Simulation summary

According to LDA, a (100)-oriented surface of BaCu₂As₂ (space group I4/mmm, No. 139) (10.5 Å thick layer) (remark: doubtful: it includes the strain energy of another functional's geometry) has an E_surf of 0.98 J/m2. According to GGA-PBEsol, a (11-20)-oriented surface of InAlS₃ (space group R3c, No. 161) (12.6 Å thick layer) has an E_surf of 0.64 J/m2. According to GGA-PBEsol, the (001) surface of TiMo2Si6 (space group C222) (6.5 Å film) has an E_surf of 2.34 J/m2. At the GGA-PBEsol level, the (110) surface of HfSiO4 (space group F-43m) (8.7 Å film) (remark: doubtful: it includes the strain energy of another functional's geometry) shows an E_surf of 1.60 J/m2. According to r2SCAN+D3(BJ), a (100)-oriented surface of body-centered tetragonal ZnO (11.0 Å thick layer) has an E_surf of 0.94 J/m2. According to LDA, a (001)-oriented surface of gamma-SnF₂ (12.4 Å thick layer) (remark: doubtful: it includes the strain energy of another functional's geometry) has an E_surf of 0.29 J/m2. At the GGA-PBEsol level, the (010) surface of SnSiO4 (space group P21/c) (4.6 Å film) shows an E_surf of 1.09 J/m2. At the EAM (force field) level, a (010)-oriented surface of TaW (space group Cmmm, No. 65) (11.4 Å thick layer) shows an E_surf of 2.26 J/m2. According to GGA-PBEsol, a (001)-oriented surface of rock-salt LaS (space group Fm-3m, No. 225) (14.5 Å thick layer) has an E_surf of 0.64 J/m2. According to GGA-PBE, the (100) surface of ZrSnTe (space group P4/nmm) (4.1 Å film) has an E_surf of 0.60 J/m2. At the LDA level, the (10-10) surface of YSc2N3 (space group P-3m1) (5.6 Å film) (remark: doubtful: it includes the strain energy of another functional's geometry) shows an E_surf of 3.30 J/m2. According to LDA, the (110) surface of Pd (space group Fm-3m) (12.3 Å film) (remark: doubtful: it includes the strain energy of another functional's geometry) has an E_surf of 2.21 J/m2. Experimentally, Pd (fcc, Fm-3m) has a mean surface energy of 2.1 J/m². At the GGA-PBEsol level, the (0001) surface of C40 VSi2 (space group P6422) (6.3 Å film) shows an E_surf of 2.36 J/m2. At the MACE-MPA-0 (machine-learned potential) level, a (110)-oriented surface of zinc-blende BN (7.7 Å thick layer) shows an E_surf of 2.85 J/m2. According to GGA-PBE, the (100) surface of D022 TaAl3 (space group I4/mmm) (9.7 Å film) has an E_surf of 1.96 J/m2. At the MACE-MPA-0 (machine-learned potential) level, the (110) surface of TiFe (space group Pm-3m) (6.2 Å film) shows an E_surf of 2.43 J/m2. At the PET-OMat-S (machine-learned potential) level, the (101) surface of PtS (space group P42/mmc) (6.0 Å film) shows an E_surf of 0.61 J/m2. According to r²SCAN, a (100)-oriented surface of In₄AlAs₅ (space group I-4m2, No. 119) (6.4 Å thick layer) (remark: doubtful: it includes the strain energy of another functional's geometry) has an E_surf of 0.67 J/m2. According to PET-MAD-S 1.6 (machine-learned potential), a (110)-oriented surface of HfZrO₄ (space group I4₁/a, No. 88) (7.1 Å thick layer) has an E_surf of 1.23 J/m2. At the PET-OMat-S (machine-learned potential) level, a (10-10)-oriented surface of CsMgCl₃ (space group P6₃/mmc, No. 194) (12.5 Å thick layer) shows an E_surf of 0.08 J/m2. At the SevenNet-0 (machine-learned potential) level, a (110)-oriented surface of Li₂IrGa (space group F-43m, No. 216) (10.5 Å thick layer) shows an E_surf of 0.80 J/m2. At the GGA-PBEsol level, the (11-20) surface of YTeCl (space group P63mc) (8.5 Å film) shows an E_surf of 0.48 J/m2. At the GGA-PBE level, a (11-20)-oriented surface of Al₂PAs (space group R3m, No. 160) (17.9 Å thick layer) shows an E_surf of 0.78 J/m2. According to PET-OMat-S (machine-learned potential), the (001) surface of B20 CoSi (space group P213) (17.7 Å film) has an E_surf of 1.87 J/m2. According to MACE-MPA-0 (machine-learned potential), a (11-20)-oriented surface of HgCd₂S₂Se (space group P3m1, No. 156) (6.4 Å thick layer) has an E_surf of 0.27 J/m2. At the SevenNet-l3i5+D3(BJ) (machine-learned potential) level, the (10-10) surface of InGaS3 (space group R32) (3.7 Å film) shows an E_surf of 0.23 J/m2. According to MACE-MPA-0 (machine-learned potential), the (001) surface of WMoSi4 (space group I41/amd) (15.6 Å film) has an E_surf of 2.23 J/m2. At the GGA-PBE level, a (100)-oriented surface of rutile WO₂ (space group P4₂/mnm, No. 136) (10.0 Å thick layer) shows an E_surf of 1.49 J/m2. At the PBEsol+D3(BJ) level, a (10-10)-oriented surface of wurtzite ZnSe (space group P6₃mc, No. 186) (10.5 Å thick layer) (remark: doubtful: it includes the strain energy of another functional's geometry) shows an E_surf of 0.68 J/m2. In experiments on ZnSe (F-43m), the surface energy is 0.6 J/m² ((110) face, fracture energy, fracture experiments). At the r²SCAN level, a (100)-oriented surface of Co₂NiSi₆ (space group I4/mmm, No. 139) (3.8 Å thick layer) (remark: doubtful: it includes the strain energy of another functional's geometry) shows an E_surf of 1.74 J/m2. At the PET-MAD-S 1.6 (machine-learned potential) level, a (10-10)-oriented surface of AuCdSn₂ (space group P-3m1, No. 164) (15.6 Å thick layer) shows an E_surf of 0.64 J/m2. At the PET-OMat-S (machine-learned potential) level, a (0001)-oriented surface of hcp Cu (10.5 Å thick layer) shows an E_surf of 1.40 J/m2. When Cu (Fm-3m) is measured, the mean surface energy is 1.65 J/m².